First-principles data

- Hg3ZnTe4 [Amm2]: BEEF-vdW calculated energy separation between the highest filled and lowest empty states 0.000 eV
- trigonal S [No. 145], Li at a substitutional site (LiS) (site 2 of 2), 1-in-27 replacement: rVV10 calculated largest spacing between adjacent energy levels near the Fermi level 0.945 eV, calculated energy separation between the highest filled and lowest empty states 0.183 eV; vs lab value: undoped S (Fddd): band gap 2.65 eV (298 K)
- hexagonal ZrPdSn [No. 194], neutral Pd-on-Sn antisite defect (PdSn), 36-site supercell, all Δμ = 0 relative to the elemental phases: vdW-DF-cx (remark: doubtful: it includes the strain energy of another functional's geometry) formation energy E_f 0.08 eV
- trigonal RhNi₃Se₈ [No. 164]: r2SCAN+D3(BJ) E_form -0.38 eV atom⁻¹
- monoclinic Pb₃Sn₂HgTe₆ [No. 6], Sb at the Te position (SbTe) (next to 5 Pb and 1 Sn), 1-in-12 replacement: OFR2 (remark: doubtful: it includes the strain energy of another functional's geometry) ΔE_sub 1.00 eV
- Rh6B2Sn3Bi2 [P-62m]: r2SCAN lattice parameter a 6.696 angstrom, c lattice constant 5.639 angstrom
- tetragonal Cs₂SbOF₅ [No. 107], (1 0 0) facet, film thickness 12.6 Å: PBEsol+D3(BJ) calculated band gap 3.28 eV
- triclinic C₁₆N₈H₄₈BrCl₃ [No. 1]: r2SCAN mean nearest-neighbour (NN) distance of chlorine for a coordination number of 3 2.260 angstrom
- monoclinic Mg₃LaY₂Zn₆In₃ [No. 5]: SOGGA D(E) averaged from about 0.4 eV below to about 0.4 eV above E_F 0.502 states/eV per atom
- tetragonal BaIr₂Sn₂ [No. 129], (1 0 0) facet, film thickness 4.5 Å: PBEsol surface formation energy 0.84 J m⁻²
- AgCu2AsSe2S2 [Fmm2]: PBEsol mean atomic volume 20.6 Å3/atom
- monoclinic Mg₅MnS₆ [No. 12], Bi at the Mn position (BiMn), 1-in-4 replacement: vdW-DF-cx largest atomic spin magnetic moment 4.292 μ_B